Q: What does r2SCAN + spin-orbit coupling give for LaCrO4Br [C2/m, No. 12]?
A: The valence spin splitting is 0.00 meV, the valence spin splitting coefficient α is 0.00 eV Å, the conduction spin splitting is 0.00 meV and the conduction spin splitting coefficient α is 0.00 eV Å.

Task: estimate the r2SCAN + spin-orbit coupling result for C6H8O2 [C2/m, No. 12].
Answer: valence spin splitting 0.00 meV, valence spin splitting coefficient α 0.00 eV Å, conduction spin splitting 0.00 meV and conduction spin splitting coefficient α 0.00 eV Å

Task: estimate the r2SCAN + spin-orbit coupling result for SrTh(CN2)3 [R3].
Answer: valence spin splitting 17 meV, conduction spin splitting 0.00 meV and conduction spin splitting coefficient α 0.06 eV Å

Task: estimate the r2SCAN + spin-orbit coupling result for Ag3NbBr2Cl6 [C2/m, No. 12].
Answer: valence spin splitting 0.00 meV, valence spin splitting coefficient α 0.00 eV Å, conduction spin splitting 0.00 meV and conduction spin splitting coefficient α 0.00 eV Å

Q: What does r2SCAN + spin-orbit coupling give for C4H7ClN2Na2O4S [Imma]?
A: The valence spin splitting is 0.00 meV, the valence spin splitting coefficient α is 0.00 eV Å, the conduction spin splitting is 0.00 meV and the conduction spin splitting coefficient α is 0.00 eV Å.

Q: What does r2SCAN + spin-orbit coupling give for C24H36F3NO2 [P1, No. 1]?
A: The valence spin splitting is 0.00 meV and the conduction spin splitting is 0.00 meV.

Q: What does r2SCAN + spin-orbit coupling give for Ca3BCNCl2 [Pnma, No. 62]?
A: The valence spin splitting is 0.00 meV, the valence spin splitting coefficient α is 0.00 eV Å, the conduction spin splitting is 0.00 meV and the conduction spin splitting coefficient α is 0.00 eV Å.

Q: What does r2SCAN + spin-orbit coupling give for pyrochlore Tl2Ge2O7?
A: The valence spin splitting is 0.00 meV, the valence spin splitting coefficient α is 0.00 eV Å, the conduction spin splitting is 0.00 meV and the conduction spin splitting coefficient α is 0.00 eV Å.